{"formula": "(0001) surface of β-Si3N4 with NH2 and NH coverages of 6.0 and 6.0 nm⁻²", "case": "surface N atom (bonded to 2 H and Si, and to Si of the adsorbate; donating an H bond to N; level with the adsorbate-free surface's top heavy atom) beside intact adsorbed SiH2, areal coverage of 0.67 per square nanometer", "xc": "HSE06 ΔSCF on r2SCAN+rVV10 geometries", "remark": "its lab check passed, but had no case like this", "core-level N 1s binding energy (from the vacuum level of the adsorbate-free surface, calibrated to one measured line) [eV]": 403.06, "core-level N 1s binding-energy shift (relative to the substrate's own line) [eV]": 2.62}
{"formula": "α-cristobalite SiO2(101) slab terminated by 2.4 Me3SiO and 2.4 OH groups per nm² of surface", "case": "N atom (in N2O; bonded to N, and to C of the surface; accepting an H bond from O) of reacted N2O (turned into CH3N2O (with CH3 from the slab, on Si)), areal coverage of 0.61 per square nanometer", "xc": "PBEsol ΔSCF on r2SCAN+rVV10 geometries", "remark": "its lab check passed, but had no case like this; one of several forms of this termination; other products may be lower; less sure, as electrons probably drifted into a level that the hole pulls down", "core-level N 1s binding energy (from the vacuum level of the adsorbate-free surface, calibrated to one measured line) [eV]": 405.15}